Calculated properties

Compound	System	Method	Remark	Adsorption energy, negative when adsorption is favourable [eV]
bis(1-dimethylamino-2-methyl-2-propoxo)tin adsorbed on α-cristobalite SiO2(101) with 4.9 single silanols per nm²	adsorbed without dissociation, 0.61/nm²	r²SCAN+rVV10	this method missed its lab check; partly dissociated, with a bond stretched by over 18%	-1.44
CH4 on OH/H-terminated Si(100)-(2×1), one of each per dimer, with the OH groups all on one side of the dimer row	adsorbed without dissociation, 0.85/nm²	RPBE-D3//r²SCAN+rVV10	not checked against measurements	-0.14